Calculated properties

According to r2SCAN, a neutral vacant C site in rocksalt hafnium carbide (Fm-3m) (32-atom supercell, C-rich conditions) (remark: doubtful: it includes the strain energy of another functional's geometry) has a formation enthalpy of 1.7 eV.
According to MACE-MPA-0 (machine-learned potential), a neutral vacant Mn site in KMnBi (P4/nmm) (24-atom simulation cell, with respect to the elemental phases) has a formation enthalpy of -0.5 eV.
According to PBEsol, a neutral vacant Zn site in zinc germanium nitride (ZnGeN2) (R-3m) (28-atom simulation cell, with respect to the elemental phases) has a formation enthalpy of 2.3 eV.
At the LDA level, a neutral vacant Au site in sodium tetrafluoroaurate (NaAuF4) (I4/mcm) (24-atom simulation cell, with respect to the elemental phases) (remark: doubtful: it includes the strain energy of another functional's geometry) shows a formation enthalpy of 5.1 eV.